With DFT (PBEsol), we obtain for the ScCo₆Ge₆(101̄1) surface in P6/mmm (11.3-Å-thick slab) a calculated VBM–CBM gap of 0.00 eV.